Within r2SCAN+rVV10, an m-Hf₀.₅Zr₀.₅O₂ (-101) slab in vacuum (P21/c, 8 cation layers) (Hf and Zr ordered on alternate planes, bare slab with its in-plane cell relaxed, areas taken before relaxation) (remark: not checked against measurements; the k-mesh can miss a band edge) is found to have an IP (average of both sides) of 6.92 eV, an electron affinity averaged over both surfaces of 2.29 eV and a calculated VBM–CBM gap (counting any surface states) of 4.6 eV.
Within r2SCAN+rVV10, a substrate-free ZrO₂ film with a thickness of 5 cation layers, cut parallel to the (111) plane of the polar Pca21 crystal (polar axis: c, cell: 1x2 (92 Å²), adsorbates: OH⁻ (positive face) and H⁺ (negative face), pairs per cell: 3) (remark: the same calculation in HSE06 missed its lab check; sensitive to the arrangement of H; the k-mesh can miss a band edge) is found to have a bulk-referenced IP on the positive side of the polarization of 6.56 eV and an ionization energy from the bulk VBM at the negative polar surface of 5.90 eV.
Within r2SCAN+rVV10, an m-HfO₂ (010) slab in vacuum (P21/c, 3 cation layers) (zero adsorbate coverage) (remark: not checked against measurements; it may have no barrier to the lower form; only metastable; the k-mesh can miss a band edge) is found to have an IP (average of both sides) of 7.68 eV, an electron affinity averaged over both surfaces of 3.76 eV and a calculated VBM–CBM gap (counting any surface states) of 3.9 eV.